First-principles data

Task: estimate the PBE+D3(BJ) result for an isolated sheet of rhombohedral In2SeS [R3m] (number of layers: 4).
Answer: mean distance to the closest neighbouring atom 2.593 angstrom, thickness d from the bottommost to the topmost atom 29.77 angstrom and average layer-to-layer distance 8.166 angstrom